DFT results

Bi3Zn2Ta3O14 (space group R-3m)
functional: r2SCAN
ab-plane hole mass: 4.0 m_e
c-axis hole mass mh,c: 1.7 m_e

YZrIn6 (space group P4/mmm)
functional: r2SCAN
ε″ (interband, 0.5 eV): 100
ε″ (interband, 0.75 eV): 40
ε″ (interband, 1 eV): 22
ε″ (interband, 1.25 eV): 21
ε″ (interband, 1.5 eV): 28
ε″ (interband, 2 eV): 28

LaFe2Br8 (space group Cm)
functional: r2SCAN+U+rVV10
number of 5d electrons per lanthanum atom in filled states: 1.6
number of 4f electrons per lanthanum atom in filled states: 0.2
occupied La 4f band centre relative to the VBM: -1.71 eV
number of 3d electrons per iron atom in filled states: 6.1
occupied Fe 3d band centre relative to the VBM: -4.84 eV
number of 4p electrons per bromine atom in filled states: 5.4

Nb5S2 (space group I4/mmm)
functional: r2SCAN+rVV10
electronic density of states at the Fermi level N(EF): 0.68 per eV per atom

cesium gadolinium sulfate (CsGd(SO4)2) (space group P-3)
functional: r2SCAN
elastic shear modulus: 13.0 GPa
Young's modulus E: 29.5 GPa
Poisson's coefficient ν: 0.14
volumetric mass density: 3.68 g/cc
hydrostatic bulk modulus: 13.4 GPa
universal anisotropy index (5G_V/GR + KV/KR − 6): 0.67

Rb2SnI3Br (space group Immm)
functional: r2SCAN+rVV10 shifted to the HSE06 gap
refractive index na at 589 nm: 2.22
refractive index at 589 nm for light polarized along b: 2.49
refractive index for 589 nm light polarised parallel to the c-axis: 2.20

Ba2GeO4 (space group P21/m)
functional: r2SCAN
principal component of the electric field gradient at the germanium site: -1.11 ×10²¹ V/m²
(Vxx − Vyy)/Vzz at the Ge site: 0.59
Ge NQCC (absolute value): 5.24 MHz
highest pure quadrupole resonance frequency of germanium: 0.849 MHz

La4SbAs2S (space group Imma)
functional: r2SCAN+rVV10
occupied Sb 5p band center relative to the Fermi level: -2.20 eV
number of 4s electrons per arsenic atom in filled states: 1.5
occupied As 4s band center relative to the Fermi level: -10.41 eV
number of 4p electrons per arsenic atom in filled states: 3.8
occupied As 4p band center relative to the Fermi level: -2.44 eV
number of 3p electrons per sulfur atom in filled states: 4.7

EuYb2SbBr3 (space group P4/mmm)
functional: r2SCAN+rVV10
calculated band gap Eg of the nonmetallic spin channel: 0.18 eV

Ba2InAlO5 (space group Imma)
functional: r2SCAN
calculated band gap: 2.4 eV

Hf2GaGe3 (space group Amm2)
functional: r2SCAN
real part ε1 of the complex permittivity for 633 nm light: 9.9
imaginary dielectric function ε2(633 nm): 24

NaHg3F8 (space group Pm-3m)
functional: r2SCAN
first-neighbor distance r(Hg–F): 2.36 Å
first-neighbor distance r(Na–F): 2.39 Å